Calculated properties

HSE06 run on Si, S_Si-Se_Si complex finished: total magnetization for charge state q = +2 = 0 μ_B, total magnetization for charge state q = +1 = 1 μ_B, total magnetization for charge state q = 0 = 0 μ_B
r2SCAN+rVV10 with HSE06 band edges run on In3AsSe6 (P-1), Sn on As's site finished: zero-phonon line energy E_ZPL for capture of a hole by the defect with charge -1 = 0.78 eV, relaxation energy for hole capture in charge state -1 = 0.31 eV, avg. phonon energy (h⁺ capture at q = -1) = 14 meV, lower limit on the Huang–Rhys factor for hole capture by a center of charge -1 = 22.6, classical NMP hole-capture barrier (initial charge state -1) = 0.18 eV, emission maximum assuming radiative hole capture by a center of charge -1 = 0.47 eV
r2SCAN run on ordered ferroelectric Hf0.5Zr0.5O2, In_i migration, q = +3 (remark: r2SCAN's barrier changed by +0.40 eV from the smaller supercell to the larger, so it may not be converged in the cell's size; this method missed its lab check) finished: [1 0 0] migration barrier = 2.20 eV
r2SCAN+rVV10 with HSE06 band edges run on SnZnBaS4 (Fdd2, No. 43), V_S center, 16b position, fractional coordinates 0.13, 0.46, 0.88 (remark: further charges may be stable) finished: emission bandwidth at 300 K for electron capture by a center of charge +1 = 0.48 eV
r2SCAN+rVV10 run on SnS0.75Se0.25 (Pnma, No. 62), random substitutional alloy finished: volume per atom = 25.3 Å³/atom
HSE06 run on BaMg2Sb2 (I4/mmm), (101) surface, ending in Sb over Mg, from the bulk band edges finished: E_vac − E_VBM = 4.80 eV
r2SCAN with HSE06 band edges run on CrCaO4 (I41/amd, No. 141), V_O center (remark: further charges may be stable) finished: unpaired electron number in the q = +1 state = 1, unpaired electron number in the q = 0 state = 0.00
HSE06 run on ordered LiTa0.25Nb0.75O3 (R3, No. 146), V_O center, 9b position, fractional coordinates 0.01, 0.38, 0.47 (remark: further charges may be stable) finished: emission linewidth at 300 K for hole capture by the +1 charge state = 0.71 eV
r2SCAN with HSE06 band edges run on ordered GaAs0.875P0.125 (F-43m, No. 216), O_As center, 4a site at (0, 0, 0) (remark: further charges may be stable) finished: zero-phonon line energy E_ZPL for capture of a hole by the defect with charge 0 = 0.82 eV, relaxation energy for hole capture in charge state 0 = 0.09 eV, emission maximum assuming radiative hole capture by a center of charge 0 = 0.73 eV, emission linewidth at 300 K for hole capture by the 0 charge state = 0.16 eV
r2SCAN run on Ir2Y6O(001) (P21/c, No. 14), top layer O, then 2 Y and, on the other side, top layer 2 Y, then YIr finished: surface energy γ̄ (mean of top and bottom surfaces) = 1.00 J/m^2, mean direction-averaged surface stress (tensile positive) = 0.1 N/m
HSE06 run on BN (F-43m), As migration by the interstitial mechanism, zinc-blende, charge +5 (remark: In r2SCAN a form with the displaced host atom further from the guest, or the host further rearranged, lies up to 1.0 eV below the lowest compact form) finished: E_mig for 3D diffusion = 7.37 eV
HSE06 run on IrBaSbO6(10-11) (P312, No. 149), top layer 2 O, then Sb, from the bulk band edges finished: EA = 4.78 eV
HSE06 run on bixbyite Y2O3 (Ia-3, No. 206), Ga_i migration, q = +1 finished: E_mig for 3D diffusion = 0.50 eV
r2SCAN with HSE06 band edges run on YAl7N8 (Cm), N on Al's site, site 4b at 0.25 0.26 0.51 (remark: further charges may be stable) finished: unpaired electron number in the q = +2 state = 0.00, unpaired electron number in the q = 0 state = 0.00, unpaired electron number in the q = -1 state = 1, unpaired electron number in the q = -2 state = 0.00, unpaired electron number in the q = -3 state = 1, unpaired electron number in the q = -4 state = 0.00
r2SCAN run on Ni4Sn3Sb (Pmm2), (001) surface, ending in Sn over 2 Ni and, on the other side, ending in Sb over 2 Ni finished: surface energy γ̄ (mean of top and bottom surfaces) = 1.21 J/m^2, mean direction-averaged surface stress (tensile positive) = -0.2 N/m
r2SCAN with HSE06 band edges run on Ca2Ge3O8 (C2/m, No. 12), V_Ca center finished: unpaired electron number in the q = +3 state = 1, unpaired electron number in the q = +2 state = 2, unpaired electron number in the q = -1 state = 1, unpaired electron number in the q = -2 state = 0.00